DFT results

YZrAlHfON glass (19.8 at.% Y, 9.5 at.% Zr, 6.6 at.% Al, 5.4 at.% Hf, 38.2 at.% O and 20.6 at.% N) by r²SCAN with HSE06's shift (remark: a learned potential made the glass) → theoretical Eg (Tauc) 3.58 eV, n(633 nm) 2.242
amorphous B55Si45 oxide by r²SCAN (remark: a learned potential made the glass) → εs 3.58
amorphous Ta56Nb44 oxide by r²SCAN with HSE06's shift (remark: a learned potential made the glass) → theoretical Eg (Tauc) 4.42 eV, n(633 nm) 2.106
Te-Si-Se glass (37 at.% Si and 23 at.% Se, balance Te) by r²SCAN+rVV10 (remark: a learned potential made the glass) → density ρ 3.963 g/cm3, E-modulus 18.2 GPa, mean coordination number ⟨r⟩ 2.75, mean bond distance 2.443 Å, formation energy relative to the pure elements -0.121 eV per atom
amorphous Sb48In10Te27Se15 by r²SCAN with HSE06's shift (remark: a learned potential made the glass; this method failed a lab check: Tauc gap, between like materials) → theoretical Eg (Tauc) 0.474 eV
silicon sodium oxide glass (Si0.84Na0.16O1.76) by r²SCAN+rVV10 (remark: a learned potential made the glass) → density ρ 2.262 g/cm3, E-modulus 64.2 GPa, ⟨CN_cation⟩ 4.16, mean bond distance 1.779 Å, formation energy relative to the pure elements -2.90 eV per atom
Te-Se-Ge-Sb glass (24 at.% Se, 22 at.% Ge and 9 at.% Sb, balance Te) by r²SCAN (remark: a learned potential made the glass) → εs 21.9
ITO glass (In:Sn = 51:49) by r²SCAN (remark: a learned potential made the glass) → εs 16.1
aluminum lanthanum silicon oxide glass (La/(Al+La+Si) = 0.37, Si/(Al+La+Si) = 0.13) by HSE06 (remark: a learned potential made the glass) → theoretical Eg including tail states 5.29 eV
titanium aluminum oxide glass (Al/(Ti+Al) = 0.29) by r²SCAN (remark: a learned potential made the glass) → εs 20.8
zirconium lanthanum oxide glass (La/(Zr+La) = 0.28) by r²SCAN with HSE06's shift (remark: a learned potential made the glass) → theoretical Eg (Tauc) 5.11 eV, n(633 nm) 2.142
aluminum silicon oxide glass (Si/(Al+Si) = 0.26) by r²SCAN with HSE06's shift (remark: a learned potential made the glass) → theoretical Eg (Tauc) 5.86 eV, n(633 nm) 1.617